DFT results

HSE predicts that SnSrSe₂ (Cm, #8) has an atomic volume of 30 A^3/atom. Stillinger-Weber (force field) predicts that Cd2Hg2ZnSe5 (R3m) has an atomic volume of 27 A^3/atom. HSE predicts that RhTiLiSi (F-43m, #216) has a calculated Eg (direct) of 2.338 eV. HSE gives InRb₂KF₄ (Pm, #6) a calculated Eg (direct) of 4.565 eV.